We ran HSE06 (partly with r2SCAN force constants) + T-matrix and Boltzmann transport on the Ir_Ga defect in beta-gallium oxide (C2/m, no. 12) (octahedral Ga site, neutral charge state, defect concentration 1 × 10²⁰ cm⁻³) (remark: the same calculation in r2SCAN missed its lab check) and found that its mean phonon-defect scattering rate from the force-constant change alone (1.5 THz) is 0.55 ns⁻¹, its mean phonon-defect scattering rate from the force-constant change alone (2 THz) is 2.0 ns⁻¹, its mean phonon-defect scattering rate from the force-constant change alone (3 THz) is 6.3 ns⁻¹, its mean phonon-defect scattering rate from the force-constant change alone (4 THz) is 27 ns⁻¹ and its mean phonon-defect scattering rate from the force-constant change alone (6 THz) is 49 ns⁻¹.